Calculated properties

HSE06 predicts that the (1 1 1) facet of cubic diamond (C) (4.1 Å film, hydrogen-capped) has an E_vac − E_VBM of 4.67 eV.
r2SCAN+rVV10 gives the (11-20) facet of Cr-Ru compound CrRu3 [P-6m2] (6.7 Å film) (remark: doubtful) a mean density of states in a window of roughly ±0.2 eV centred on E_F of 1.105 states/eV per atom.
HSE06 gives the Sc-V-Ru compound Sc3VRu4 [P4/mmm] a mean density of states in a window of roughly ±0.2 eV centred on E_F of 0.313 states/eV per atom.
r2SCAN-L gives substitutional silicon on the carbon site (Si_C) (site 2 of 2) in HfTi7C2N2 [Pmm2] (1 in 8) a mean density of states in a window of roughly ±0.4 eV centred on E_F of 0.574 states/eV per atom.
HSE06 gives the barium lanthanum oxide Ba3La4O9 [R3] a calculated largest gap near E_F of 4.398 eV and a calculated energy of the lowest unoccupied state relative to the highest occupied state of 4.398 eV.
PBEsol predicts that a (001) film of titanium arsenide Ti2As (about 14 Å thick) has a length of lattice vector a of 3.631 Å, a mean nearest-neighbour (NN) spacing of 2.582 Å and a thickness t measured between outermost atomic centres of 11.50 Å.
PBEsol predicts that substitutional tin on the aluminum site (Sn_Al) in Zr-Al-Pb compound Zr5AlPb2 [C2/c] (1 in 4) has a mean density of states in a window of roughly ±0.4 eV centred on E_F of 0.930 states/eV per atom.
SG4 predicts that the (1 0 0) facet of Au-Ag-Zn compound AuAg5Zn6 [C2/m] (6.8 Å film) (remark: doubtful: the k-mesh, or the interpolation on it, may be too coarse) has a mean density of states in a window of roughly ±0.2 eV centred on E_F of 0.396 states/eV per atom.